| Formula | Symmetry | Case | Theory | Remark | Result |
|---|---|---|---|---|---|
| MnCoPdPt | Pmm2 | - | PBE | not the ground state | D(E) averaged from about 0.2 eV below to about 0.2 eV above EF 0.815 states/eV per atom; average Fermi velocity 3.045 10⁵ m/s; spin polarization near the Fermi level -49.09 %; highest spin magnetic moment among all atomic sites 3.662 μB |
| GaTaCGe | P3m1 | pressure: 1.5 GPa | r2SCAN | - | D(E) averaged from about 0.2 eV below to about 0.2 eV above EF 0.344 states/eV per atom |
| VFeBr6 | - | two-dimensional structure, under an in-plane biaxial strain of -0.8% | PBEsol | not the ground state; doubtful | D(E) averaged from about 0.2 eV below to about 0.2 eV above EF 1.635 states/eV per atom; spin polarization near the Fermi level -0.29 %; energy relative to the unstrained structure 35.16 meV per atom |
| L12-ordered Au3Cu | - | - | PBEsol | doubtful | D(E) averaged from about 0.2 eV below to about 0.2 eV above EF 0.264 states/eV per atom |
| HfTiNbN3 | P3m1 | biaxial ε∥ = -0.8%, (0001) plane | PBEsol | - | D(E) averaged from about 0.2 eV below to about 0.2 eV above EF 0.398 states/eV per atom; energy relative to the unstrained structure 2.011 meV per atom; half-trace of the in-plane stress tensor (compression negative) -3.686 GPa |
| RhCo3 | Pm-3m | - | revPBE | - | D(E) averaged from about 0.2 eV below to about 0.2 eV above EF 1.316 states/eV per atom; average Fermi velocity 2.840 10⁵ m/s; spin polarization near the Fermi level -56.63 %; highest spin magnetic moment among all atomic sites 1.805 μB |
| C15 ZrMo2 | Fd-3m | +1.6% uniaxial strain along [110] | r2SCAN | - | D(E) averaged from about 0.2 eV below to about 0.2 eV above EF 0.516 states/eV per atom; energy relative to the unstrained structure 2.483 meV per atom; longitudinal stress in uniaxial tension (+) or compression (−) 2.741 GPa |
| InVTe4 | P2/m | biaxial ε∥ = +1.5%, (001) plane | LDA | - | D(E) averaged from about 0.2 eV below to about 0.2 eV above EF 0.779 states/eV per atom; highest spin magnetic moment among all atomic sites 0.001 μB; spin polarization near the Fermi level 3.93 % |
| Fe2OS | P-6m2 | pressure: 10 GPa | PBEsol | - | D(E) averaged from about 0.2 eV below to about 0.2 eV above EF 1.062 states/eV per atom; spin polarization near the Fermi level -61.79 %; highest spin magnetic moment among all atomic sites 1.335 μB |
| Mn2CoFe | P4/mmm | - | WC | - | D(E) averaged from about 0.2 eV below to about 0.2 eV above EF 0.992 states/eV per atom; average Fermi velocity 2.271 10⁵ m/s; spin polarization near the Fermi level 81.34 %; highest spin magnetic moment among all atomic sites 2.585 μB |
| AuNiO2 | P63/mmc | - | PBEsol | - | D(E) averaged from about 0.2 eV below to about 0.2 eV above EF 0.540 states/eV per atom; spin polarization near the Fermi level 59.19 %; highest spin magnetic moment among all atomic sites 0.647 μB |
| Pd2Au3In2Sn3 | P2/m | - | PBEsol | - | D(E) averaged from about 0.2 eV below to about 0.2 eV above EF 0.404 states/eV per atom |